HSE06 ΔSCF on r2SCAN+rVV10 geometries predicts that a C atom (bonded to 3 H and C; one of 9 alike) of intact adsorbed Ta(NtBu)(NEt2)3 on bare Si(100) in the p(2×2) buckled-dimer reconstruction (coverage 0.42 × 10¹⁴ cm⁻²) (remark: its lab check passed, but had no case like this; at best metastable, as a reacted form is lower) has a C 1s core-level binding energy (CLBE, from the surface's pre-adsorption vacuum level, aligned to one measured peak) of 290.25 eV. G0W0@ωB97X-D3(BJ)//ωB97X-D3(BJ) predicts that gaseous Hthd (name: 2,2,6,6-tetramethyl-3,5-heptanedione (enol)) has a binding energy of occupied level 13, counted from the highest, with levels of like energy grouped of 15.4 eV, a binding energy of occupied level 14, counted from the highest, with levels of like energy grouped of 16.0 eV, a binding energy of occupied level 15, counted from the highest, with levels of like energy grouped of 17.0 eV, a binding energy of occupied level 16, counted from the highest, with levels of like energy grouped of 17.6 eV, a binding energy of occupied level 17, counted from the highest, with levels of like energy grouped of 18.2 eV and a binding energy of occupied level 18, counted from the highest, with levels of like energy grouped of 20.0 eV. optB88-vdW on rev-vdW-DF2 geometries predicts that an ordered monolayer of the thiol C4H10S (R-SH → RS* + ½ H2, R = butyl) on clean NiAl(110) surface (remark: this kind of calculation missed its lab check) has an energetically most favourable coverage on a per-molecule basis, of 3.46 and 4.33 of 4.33 molecules/nm². r²SCAN gives interstitial H near the interface of amorphous HfO2 on amorphous Al2O3 (1.1 Å into the amorphous Al2O3 from interface 1, bonded to 1 O at charge +1, bonded to 1 Al + 1 Hf at charge -1) (remark: one site in one model; its depth differs with its charge; the same calculation in HSE06 missed its lab check) a Hubbard U of the defect level, U_eff, with q = 0 as the middle charge state of -2.97 eV. r2SCAN+rVV10 with PBEsol's Born charges and ε∞ gives N-substituted SrZrO3 perovskite (2 N replacing O, 1 O vacancy, 8-f.u. cell) (lowest-energy configuration found, zero stress, space group P1, pseudocubic axes a ≤ b ≤ c, single-domain response at 0 K and constant strain) (remark: not checked against measurements; the cell is polar, so this may be a frozen ferroelectric's response) a dielectric constant along b between fields of ±1 MV/cm of 33.7, an induced polarization along b at 1 MV/cm (stiffer sense) of 2.89 μC/cm², a stored energy density at 1 MV/cm along the b axis for the stiffer field polarity of 1.43 J/cm³, an induced polarisation along the b axis at 1 MV/cm (softer polarity) of 2.90 μC/cm² and a stored energy density at 1 MV/cm along the b axis for the softer field polarity of 1.45 J/cm³. LC-ωPBE-D3(BJ)/SMD//B3LYP-D4 predicts that HF2⁻ attack on an AlF2(H2O)-OAl(OH)2(H2O) cluster representing Al2O3 with Al–O bond rupture in aqueous medium (3 extra explicit H2O, [etchant] = 1 M, incoming ligand coordinates to the metal first) (remark: this method missed its lab check; includes the metal's uptake of water; the metal may hold too few waters; forms with a further bridge, which can be much lower, were left out) has a Gibbs free energy of the reactant complex relative to the separated reactants at 25 °C of -31.5 kJ/mol, a ΔG‡(TS1) relative to separated reactants (Al–F formation + 2 H transfers, 25 °C) of -1.0 kJ/mol and a ΔG(IM2) relative to isolated reactants (bond unbroken, new metal-bound group other than H₂O, T = 25 °C) of -64.4 kJ/mol. LDA predicts that Ca/Ge co-doped rocksalt AlN with 16.7% Ca and 16.7% Ge on the cation sites (0 GPa, Al32Ca8Ge8N48 quasirandom supercell, single configuration) (remark: not checked against measurements) has an a-axis lattice parameter of 4.186 Å. r2SCAN+rVV10 on rescaled rev-vdW-DF2 geometries gives Mo in place of one Ti atom 3.8 Å below the Si/Ti-terminated Ti5Si3(0001) surface (remark: the same calculation in rev-vdW-DF2 missed its lab check on pure metals; the slab may have a lower magnetic state) a substitution energy of Mo for Ti relative to bulk Mo and bulk Ti of 0.23 eV. HSE gives a W-on-In substitution (WIn) in InGaZnO4 (IGZO) (P2/m, monoclinic) (Ga and Zn ordered in rows, charge +2, spin 1/2, on the In site with 6 O at a mean 2.19 Å, about Ci symmetry, nucleus: In with 6 O at 2.13 to 2.29 Å, 3.35 Å from the atom with the most spin, mean of 2 alike) (remark: sensitive to the k-mesh; the isotropic part lacks core polarization) a ¹¹⁵In HFC tensor principal value closest to zero of 363 MHz, a principal ¹¹⁵In hyperfine coupling constant of intermediate magnitude of 365 MHz and an A(¹¹⁵In) principal value (largest in magnitude) of 380 MHz. rev-vdW-DF2 predicts that the band of the wag of NH2 bonded to Hf and Si (mixed with the symmetric N-C stretch of CH3 bonded to N; one mode per cell) at the reacting site after the step N-H* + Hf(NMe2)4 → N-Hf(NMe2)3* + HNMe2 on β-phase Si3N4 (10-10) surface with areal densities of 4.5 NH2/nm² and 4.5 NH/nm² (1.3 nm² supercell) (remark: not checked against measurements; the product may have lower forms) has a per-cell infrared absorption intensity for light polarized normal to the surface of 86 km/mol. CCSD(T)//ωB97X-D3(BJ) predicts that the gas-phase proton-transfer reaction SiCl2(OH)2 + H2O → SiCl(OH)3 + HCl has a ΔH_rxn at 298 K of -22.7 kJ/mol. transition-state theory on rev-vdW-DF2//r2SCAN+rVV10 gives the reaction O-SiH2I* + H2O2 → O-SiHI(OH)* + H2O (oxidant's insertion; following O-H* + SiH2I2 → O-SiH2I* + HI; the grafted Si is bonded to one O of the surface) on α-cristobalite SiO2(101) slab with 4.9 single Si–OH groups per square nanometer of surface (1.63 nm² surface cell) (remark: not checked against measurements; a lower path may exist; other bonds change too) a log10 of the rate constant (s⁻¹) for reaction from the adsorbed state at 300 °C of 9.3 and a log10 of the rate constant (s⁻¹) for reaction from the adsorbed state at 400 °C of 9.7. r2SCAN+rVV10//rev-vdW-DF2 predicts that the reaction ScCp2Cl* → Sc(cyclo[CCHCHCHCH])CpCl* + H* on Al/Sc-terminated Al3Sc(111) precovered with 2.5 (Cp) per nm² (2.03 nm² cell) (remark: the same calculation in rev-vdW-DF2 missed its lab check on clean surfaces' barriers; an adsorbed state may be short-lived; the surface itself rearranges) has a forward activation barrier from the adsorbed reactant of 1.18 eV. rev-vdW-DF2 gives a single Y adatom on clean NiSi(010) (Pnma setting with b as the shortest axis) (remark: the same calculation in r2SCAN+rVV10 missed its lab check on barriers; the adatom is metastable, as it's lower once it enters or rearranges the surface; it may sink or react before it hops; probably depends on the cell's size; the thin slab distorts; the surface is metastable, as it has a lower form) an adatom migration barrier for hopping in the second most favorable direction of 1.312 eV. PBEsol + Landauer transport predicts that Ti solute at the Σ = 27 (115)[1-10] symmetrical tilt boundary in face-centred cubic Cu (substitutional solute on the Cu site, 1.0 atoms nm⁻²) (remark: the same calculation in r2SCAN missed its lab check on pure metals' clean boundaries; may depend on the cell's size; may not be converged; the boundary changed form in its last relaxation) has a change in specific resistance relative to the clean grain boundary of 0.156 fΩ m², an areal resistance of 0.278 fΩ m², a mean reflection coefficient for electrons of 23.9 % and an area-normalised Landauer conductance, G/A of 0.8613 ×10¹⁵ S/m². RPBE//r2SCAN+rVV10 predicts that the etch step HF(g) → F (on 1 Y) + H (on 1 O) (HF splitting its H-F bond, starting over Y and O) on fluorinated (111)-oriented slab of bixbyite Y2O3 with 9.3 × 10¹⁴ fluorine atoms per cm² (surface unit cell of 1.94 nm²) (remark: not checked against measurements; the surface has many forms, and lower ones may exist) has a ΔE_ads before reaction (negative if bound) of -0.30 eV and a reaction energy referenced to the separated reactants of -1.00 eV. optB88-vdW//rev-vdW-DF2 gives N2 adsorbed on Mo(110) precovered with 8.9 Cl per nm² (1.12 nm² cell) (remark: the same calculation in rev-vdW-DF2 missed its lab check on clean surfaces) a binding energy to the surface (negative if bound) of -0.16 eV. rev-vdW-DF2 gives an ordered monolayer of the phosphonic acid C12H27O3P (R-PO(OH)2 → RPO3H* + ½ H2, R = dodecyl) on unmodified aluminum (111) (3.63 molecules/nm², 1 per cell) (remark: not checked against measurements; a thicker slab binds a little more weakly) a monolayer formation energy per molecule from the uncoated substrate and the vapor (negative values favorable) of -3.45 eV and an area-normalised energy of reaction between the uncoated substrate and the vapour (negative when exothermic) of -12.5 eV/nm². HSE06-D3(BJ)//r2SCAN+rVV10 gives the etch step *NH + HCl(g) → Cl (on 1 Ga) + *NH-H (HCl splitting its H-Cl bond) on GaN(10-10) with each surface Ga terminated by one F and each surface N by one H (0.99 nm² supercell) (remark: the product has a lower form) a theoretical post-reaction thin-slab bandgap (products adsorbed, surface states included) of 3.86 eV. RPBE//rev-vdW-DF2 gives SiH3N(CH3)2 adsorbed on Ni-terminated δ-Ni2Si(100) (axes b < a < c) precovered with 5.7 Cl per nm² (1.05 nm² surface supercell) (remark: the same calculation in rev-vdW-DF2 missed its lab check on clean surfaces; the layer rearranges into a higher form than its reference, and a lower one may exist; it may split as it lands) a binding energy to the surface (negative if bound) of -0.55 eV. rev-vdW-DF2 on r2SCAN+rVV10 geometries gives the reaction Ta-N + HBr → Ta-Br + H-N of one molecule with one Ta-N bond in amorphous Ta3N5 network (for a single typical 2.04 Å bond, target Ta 5-fold coordinated by N, leaving N 4-fold by Ta at 97°, 98° and 140° to the bond) (remark: the same calculation in r2SCAN+rVV10 missed its lab check on reaction energies; a learned potential made the glass; other bonds change too; the search is unsure in glasses with a metal; the molecule splits at another bond first; the attacked bond doesn't fully break) a product-state energy with the free molecule plus empty glass as the zero of energy (negative = more stable) of 2.43 eV. r2SCAN on r2SCAN+rVV10 geometries predicts that an O atom (bonded to C, and to Zr of the surface; O-C 1.27 Å, O-surface Zr 2.22 Å) of intact adsorbed dicobalt hexacarbonyl tert-butylacetylene on bare, unpassivated (-111) surface of the monoclinic polymorph of ZrO2 (coverage 0.75 × 10¹⁴ cm⁻²) (remark: at best metastable, as a reacted form is lower) has an O Bader charge (ground state) of -1.24 e, a Bader atomic charge q(O) in the core-hole final state, hole charge counted of -0.74 e and a screening electrons gained by the adsorbate with the core hole (Bader count, which overstates charge transfer) of 0.26. r2SCAN+rVV10 gives a neutral As atom on C's site in 2×1-reconstructed H-terminated diamond (001) (surface cell area 1.01 nm²) (remark: a carrier lies partly on the slab's underside; its electronic state is in doubt) a mean As–host bond length in the third atomic layer (between the dimer rows) of 1.81 Å, an average As–host bond length, fourth atomic layer, between dimer rows of 1.79 Å, a d̄(As–host), fourth layer, under-row site of 1.75 Å, a d_avg of the As–host bonds with As in atomic layer 6 of 1.76 Å and an average As–host bond length, ninth atomic layer of 1.76 Å. r²SCAN predicts that As_Ga at the As core of the perfect 60° dislocation in GaAs (gallium arsenide) (F-43m, cubic) (Burgers vector 1/2⟨110⟩, line along ⟨110⟩, glide plane (111), core structure: glide set, with a 5/7 ring and a single period, one defect per 16.0 Å of line) (remark: not checked against measurements) has an ε(+2/0) − E_VBM,bulk at the core of 0.34 eV, a charge transition level ε(+2/+1) in the bulk, relative to the VBM of 0.22 eV and a charge transition level ε(+1/0) in the bulk, relative to the VBM of 0.61 eV. G0W0@ωB97X-D3(BJ)//ωB97X-D3(BJ) gives gaseous Zn(SiCl3)Cl (name: chloro(trichlorosilyl)zinc) (remark: not checked against measurements) a binding energy of occupied level 2, counted from the highest, with levels of like energy grouped of 11.7 eV, a binding energy of occupied level 3, counted from the highest, with levels of like energy grouped of 12.0 eV, a binding energy of occupied level 4, counted from the highest, with levels of like energy grouped of 12.4 eV, a binding energy of occupied level 5, counted from the highest, with levels of like energy grouped of 13.0 eV, a binding energy of occupied level 6, counted from the highest, with levels of like energy grouped of 13.2 eV and a binding energy of occupied level 7, counted from the highest, with levels of like energy grouped of 14.3 eV. PBEsol ΔSCF on r2SCAN+rVV10 geometries predicts that an O atom (bonded to C; one of 3 alike) of intact adsorbed dicobalt hexacarbonyl tert-butylacetylene on bare, unpassivated (-111) surface of the monoclinic polymorph of HfO2 (coverage 0.76 × 10¹⁴ cm⁻²) (remark: not checked against measurements; at best metastable, as a reacted form is lower; less sure, as electrons probably drifted into a level that the hole pulls down) has a core-level O 1s binding-energy shift (relative to O bonded to C in gaseous CCTBA) of -1.36 eV. GGA-PBEsol predicts that silicon and tin co-doped HfO2, monoclinic P21/c polymorph, 3.12% and 3.12% of cation sites respectively (0 GPa, Hf30SiSnO64 quasirandom supercell, single configuration) (remark: not checked against measurements) has an energy difference from the polar Pca2_1 phase, E − E(Pca2_1) of -55.2 meV per formula unit. r2SCAN ΔSCF on r2SCAN+rVV10 geometries gives a surface Ga atom (bonded to 3 O, and to C of the adsorbate; 0.1 Å above the adsorbate-free surface's top heavy atom) beside intact adsorbed acetylacetone (enol) on pristine β-Ga2O3(010) (coverage 0.73 × 10¹⁴ cm⁻²) (remark: its lab check passed, but had no case like this; the surface is metastable, as it has a lower form; its calibration, in a metal, may not carry over; at best metastable, as a reacted form is lower; a bond of the surface opens) a Ga 2p3/2 core-level binding energy (CLBE, from the surface's pre-adsorption vacuum level, aligned to one measured peak) of 1122.77 eV. LDA on rescaled PBEsol geometries gives the (597) surface of NiSi2 (fluorite structure, unreconstructed, terrace ending in a whole Si-Ni-Si layer, vicinal to (111), second lowest-energy edge termination in PBEsol at midway chemical potentials, whose least coordinated atom is Si with 5 neighbours, with 1 more Si atom per period than the crystal and its terraces would have) (remark: not checked against measurements) a γ_surf (chemical potentials midway between the pure elements' limits) of 1.47 J/m². HSE06 at r2SCAN's lattice predicts that a missing Al atom adjacent to a N-on-O substitution (VAl–NO) in theta-alumina (charge 0, at a 3-fold site of O, Cs symmetry, local vibrational mode: the only one, mainly a stretch of O-N) (remark: its lab check passed, but had no case like this) has a harmonic vibrational wavenumber of 1453 cm^-1. harmonic transition-state theory on RPBE//rev-vdW-DF2 predicts that the reaction Ru(C2H5)Cp(CO)2* → RuCp(CO)2* + C2H5* on Ru(10-15) precovered with 8.9 O per nm² (1.69 nm² cell) (remark: the layer rearranges into a higher form than its reference, and a lower one may exist; the layer has a lower arrangement that the search missed; the program warned about an electronic state; the search may have missed a lower arrangement of the layer; may be too fast, as any rise to the separated fragments isn't counted) has a log₁₀ of the forward rate constant kf (s⁻¹) at 200 °C of 1.4, a log₁₀ of the forward rate constant kf (s⁻¹) at 300 °C of 3.6 and a log₁₀ of the forward rate constant kf (s⁻¹) at 400 °C of 5.2. r²SCAN predicts that a missing O atom adjacent to an Al-on-Sc substitution (VO–AlSc) in cubic scandium oxide (Ia-3, cubic) (ground-state structure at each charge state q) (remark: not checked against measurements) has a P_min (q = 0), lowest principal value of the elastic dipole tensor Pij (P > 0 for expansion) of -10.1 eV, an intermediate eigenvalue of the elastic dipole tensor in charge state 0 (positive for lattice expansion) of -8.0 eV and a largest principal value of the elastic dipole tensor in charge state 0 (positive for lattice expansion) of -7.5 eV.